Calculated properties

compound; space group; case; method; remark; result
OH-terminated α-cristobalite SiO₂(101) with 4.9 single Si-OH groups per nm²; -; loss peak (mostly the O-H stretch of weakly hydrogen-bonded OH bonded to Si) in the infrared difference spectrum (after less before, reacting groups only, field normal to the surface, 20 cm-1 line width) of the step Si-O-H* + HfCl4 → Si-O-HfCl3* + HCl (earlier: SiCl4 binds at O-H and loses Cl as HCl, then H2O replaces the grafted group's Cl with OH, releasing HCl (three times)), 1.6 nm² cell; r2SCAN+rVV10; "not checked against measurements; the product may have lower forms"; IR int. loss (normalized per cell, height-matched single line) 3.3 km/mol
a-In-Ga-O (cation ratio In:Ga = 2:1); -; "O atom (of a hydroxyl; neighbours Ga at 1.90 Å (which has 5 O), In at 2.08 Å (5 O); H at 0.987 Å; 0.99 Å from the defect) at interstitial H (charge +1; as a hydroxyl; nearest metals Ga at 2.5 Å, In at 2.7 Å, In at 2.8 Å, Ga at 3.1 Å and In at 3.1 Å)"; HSE06 on r2SCAN geometries; "such values missed their lab check; a learned potential made the glass; includes a lasting rearrangement of the glass"; "¹⁷O quadrupolar coupling constant C_Q 7.38 MHz; EFG asymmetry parameter η 0.63"
periodic anatase TiO₂/SiO₂ (100) heterostructure; -; 3 and 1 cation planes in turn, stress-free, space group Pmma, the ideal anatase cell's axes, single domain at 0 K and fixed strain; r2SCAN+rVV10 with PBEsol's Born charges and ε∞; this method missed its lab check; "Tr(ε_static)/3 31.3; out-of-plane static dielectric constant 30.6; total (electronic + ionic) dielectric constant along a 30.6; static dielectric constant along b 43.1; static dielectric constant along c 20.1"
tungsten (110) surface with a half-monolayer (2×1) oxygen overlayer in threefold hollow sites, after adsorption of 14.2 fluorine atoms per square nanometer; -; removal of one surface atom as WF5(g), 1.13 nm² cell; rev-vdW-DF2//r2SCAN+rVV10; "not checked against measurements; a rebuilt layer, which a real surface needn't reach; an upper bound"; energy cost of removal at the easiest site found, with any ligands abstracted from the surface 2.43 eV
Cl-covered Si(001)-2×1; -; "reaction P(SiH3)3(g) + Cl* → P(SiH3)2* + SiH3Cl(g) (exchange with a surface group; the two bonds swap partners) at a surface Si atom, 2.36 nm² cell"; RPBE//r2SCAN+rVV10; "not checked against measurements; includes a rearrangement after desorption"; overall barrier height including desorption, max(Ej − Ei) over all states i and later states j 2.93 eV
Se-substituted polar orthorhombic Hf₀.₅Zr₀.₅O₂ (Pca2_1) with Se on 1.56% of the anion sites; -; stress-free, one quasi-random Hf16Zr16O63Se cell; DFT (LDA); not checked against measurements; orientationally averaged ε∞ 5.49
alpha-Al2O3; R-3c; S on O's site, charge +1, spin 1/2, about C2 symmetry, nucleus: S with 4 Al at 2.13 to 2.28 Å, part of the defect and with the most spin; hybrid DFT (HSE06); this charge is never the stable one; "e²Qq/h of ³³S -40.8 MHz; EFG asymmetry parameter η 0.07; atomic spin population (Voronoi partitioning) 0.636 electrons; l = 0 projected spin population in the atom's PAW sphere 0.015 electrons; site-projected net spin of p character (PAW sphere) 0.442 electrons; d contribution to the site's PAW-sphere spin magnetisation 0.001 electrons"
2×1-reconstructed H-terminated diamond (001); -; reaction NH2(g) + H* → NH3(g) (abstraction by a radical) at a surface C atom, 1.01 nm² cell; transition-state theory on HSE06-D3(BJ)//r2SCAN+rVV10; r2SCAN+rVV10 missed its lab check on barriers; "base-10 logarithm of the per-site rate (s⁻¹, per free site) of barrier crossing from the gas at 1 Torr and 700 °C 3.1; base-10 logarithm of the per-site rate (s⁻¹, per free site) of barrier crossing from the gas at 1 Torr and 900 °C 3.3; base-10 logarithm of the per-site rate (s⁻¹, per free site) of barrier crossing from the gas at 1 Torr and 1100 °C 3.5"
titanium disilicide; Cmcm, #63; Wᵢ defect; DFT (r2SCAN); not checked against measurements; heat of solution of W from bulk tungsten 4.35 eV
hydroxylated monoclinic HfO₂(1̄11) surface with terminal and bridging OH densities of 2.3 and 2.3 nm⁻², respectively; -; reaction O-H* + Sb(NMe2)3 → O-Sb(NMe2)2* + HNMe2 (first ligand exchange), 1.31 nm² cell; r2SCAN+rVV10; "this method missed its lab check on barriers; the barrier may be largely the molecule's release from another site"; "activation energy from the adsorbed state 0.34 eV; ΔETS with reactants at infinite separation as reference -1.42 eV; reverse reaction barrier relative to the adsorbed product state 0.54 eV; energetic span δE, max(Ej − Ei) with state j after state i, desorption included 0.34 eV"
Ia-3 In₂O₃ containing 1.9×10²¹ Ce atoms/cm³ in place of 6.25% of the In atoms; -; periodic array of neutral dopants, site beside 6 O, at the undoped r2SCAN lattice, site symmetry 2, no spin-orbit coupling; DFT (r2SCAN); not checked against measurements; calculated band gap of the pristine host 1.647 eV
O dangling bond (backed by three Hf) with added H near the interface of amorphous HfO2 on monolayer MoS2; -; 1.5 Å into the amorphous HfO2 from interface 2; r2SCAN+rVV10; "one site in one model; a lower structure may be missing; not checked against measurements"; "Eb(H) at constant q = 0 (vs. free H atom, Eb > 0 means bound) 4.82 eV; energy to remove the bound H as a free atom, with EF at mid-gap in monolayer MoS₂ 4.06 eV; Eb relative to an isolated H atom (positive if bound), EF at the conduction-band minimum of monolayer MoS₂ 3.20 eV"
a-InGaZnO (In:Ga:Zn = 4:1:1); -; "O atom (neighbours Ga at 1.83 Å (which has 4 O), In at 2.06 Å (5 O), In at 2.11 Å (5 O); 2.66 Å from the defect) at an O vacancy (charge +2; the missing O was bonded to 2 In and 1 Ga; nearest metals In at 2.3 Å, Ga at 2.6 Å, In at 2.8 Å, Zn at 3.0 Å and In at 3.8 Å)"; DFT (r2SCAN); "not checked against measurements; a learned potential made the glass; without the cell's charged background, about 0.2 eV higher per unit of positive charge; with the core hole its sign may differ"; "O 1s binding energy shift in the initial-state approximation, relative to the O mean in the pristine film 0.08 eV; initial-state O 1s core-level shift (CLS) from the same atom's binding energy in the pristine structure 0.63 eV"
prereaction complex for gas-phase formation of Ru(OH)₂(CO)₃ and HCl from Ru(OH)Cl(CO)₃ and H₂O by protonolysis; -; singlet; r2SCAN-D4//ωB97X-D3(BJ); not checked against measurements; enthalpy relative to the separated reactants at 298 K -93.3 kJ/mol
the reaction Ir(Me-amd)(CO)2* → Ir(CH3NC(CH3)NCH2)(CO)2* + H* on Ir(111) precovered with 11.2 Al per nm²; -; 1.61 nm² cell, Me-amd: N,N'-dimethylacetamidinate; r2SCAN+rVV10//rev-vdW-DF2; "the same calculation in rev-vdW-DF2 missed its lab check on clean surfaces' barriers; the barrier may be far too high, as the path may not begin at the reactant's lowest pose; the search may have missed a lower arrangement of the layer; only an estimate, as no saddle converged"; transition-state energy referenced to the vapour-phase reactant -3.10 eV
carbon-doped cubic BN (space group F-43m), 3.12% B-site substitution, 2.7×10²¹ cm⁻³; -; periodic array of neutral dopants, at the undoped r2SCAN lattice, site symmetry 3m, no spin-orbit coupling; HSE06 on r2SCAN geometries; "not checked against measurements; the valence band edge is ill-defined"; "calculated center of gravity of the minority-spin in-gap impurity band relative to the valence-band maximum 0.17 eV; calculated E_min − EV for the minority-spin impurity band in the band gap -0.01 eV; calculated upper edge of the minority-spin impurity band in the gap, measured from the valence band maximum 0.55 eV; filling fraction of the minority-spin dopant-induced band in the bandgap 100 %; C site-projected character of the minority-spin impurity band (IB) within the bandgap 5 %; projection of the spin-down (minority) in-gap impurity band onto the atoms adjacent to C 43 %"
the reaction CH4* → CH3* + H* on Si-terminated NbSi2(10-12) precovered with 7.8 CH3 per nm²; -; 1.53 nm² cell; rev-vdW-DF2; "this method missed its lab check on clean surfaces' barriers; the surface itself rearranges; may include a further rebuilding of the surface"; "activation barrier relative to the adsorbed reactant 1.22 eV; transition-state energy referenced to the vapour-phase reactant 1.07 eV; ΔEa,app (covered − clean), with gas-phase reference states 0.10 eV"
gas-phase oxidative addition of Si₂H₆ to CoCl₂ to form Co(SiH₃)₂Cl₂; -; -; ωB97X-D3(BJ); "a species has a lower, rearranged form; the bond is only partly broken in the product; a species is a high-lying doublet, not what would really form"; "Si–Si distance of the broken bond in the product 2.75 angstrom; MBO(Si···Si) in the product, broken bond 0.24; Co–Si internuclear separation for the product's new bond 2.26 angstrom; product Mayer bond order for the newly created Co–Si bond 0.73; Co Hirshfeld charge (product) 0.11 e"
thermal ALD of MoSi2 on Si-terminated hexagonal MoSi2(10-11) from Mo(N(CH3)2)4, then SiHCl3, then H2; -; doses: 10 Pa for 2 s then 100 Pa for 10 s then 100 Pa for 10 s, with 5 s purges; a mean-field microkinetic model on r2SCAN+rVV10//rev-vdW-DF2 (worse than guessing on published processes); "this model missed its lab check; growth from the precursor alone may be false; the model has no sink for the precursor's carbon, so any that stays limits growth; saturation is unsure, as dense layers rebuild the surface; unlimited, CVD-like growth from an endless supply of gas, off the film's composition, with solid Mo2C favoured"; "net Mo deposition per ALD cycle at 200 °C 2000 atoms/nm²; net Si deposition per ALD cycle at 200 °C 0.013 atoms/nm²"
polar orthorhombic Hf₀.₅Zr₀.₅O₂(001) thin film (space group Pca2_1) with nickel (001) top and bottom electrodes shorted together; -; 6 cation planes thick, ordered alloy, fcc Ni strained to fit the film, abrupt single-domain model, polarization counted from cubic fluorite, planes counted from the interface that the polarization points away from; r2SCAN+rVV10; not checked against measurements; "layer-resolved density of states at EF for cation layer 1 0.037 per eV per cation; layer-resolved density of states at EF for cation layer 2 0.0021 per eV per cation; layer-resolved density of states at EF for cation layer 3 0.00016 per eV per cation; layer-resolved density of states at EF for cation layer 4 0.00040 per eV per cation; layer-resolved density of states at EF for cation layer 5 0.0043 per eV per cation; layer-resolved density of states at EF for cation layer 6 0.071 per eV per cation"
ferroelectric LiNbO3; R3c; vanadium (V, which isn't a vacancy) on Li's site, with the pure elements as reservoirs; rev-vdW-DF2 with HSE06 band edges; not checked against measurements; "ΔHf (EF = E_VBM + Eg/2) -2.01 eV; stable charge state q at midgap EF 4 e"
copper dialuminide; I4/mcm, #140; Si randomly substituted for Al, 11.9 per 100 lattice sites, or 18% of the Al sites; DFT-PBEsol; -; "minimum interatomic distance r_min for Si-Si pairs 2.47 angstrom; smallest separation between any silicon atom and its nearest copper neighbour 2.44 angstrom; smallest separation between any silicon atom and its nearest aluminum neighbour 2.53 angstrom; minimum interatomic distance r_min for Cu-Cu pairs 2.34 angstrom; smallest separation between any copper atom and its nearest aluminum neighbour 2.48 angstrom; minimum interatomic distance r_min for Al-Al pairs 2.64 angstrom"
a-InGaZnO (In:Ga:Zn = 2:1:3); -; O atom (bonded to 2 In and 1 Ga at 1.86 to 2.22 Å), defect-free, quenched sample 4; r2SCAN with semicore states; "such values missed their lab check; a learned potential made the glass"; ¹⁷O quadrupolar coupling constant C_Q 3.84 MHz
CH₃CH₂O adsorbed on Mo(110) with a precoverage of 4.5 N(CH₃)₂ nm⁻²; -; 1.12 nm² cell; RPBE//rev-vdW-DF2; "the same calculation in rev-vdW-DF2 missed its lab check on clean surfaces; the layer rearranges into a higher form than its reference, and a lower one may exist"; "ΔEf (vs. CH₄(g), H₂O(g), H₂(g)) 2.16 eV; change in adsorption energy relative to the clean surface (positive = weaker binding) 1.19 eV"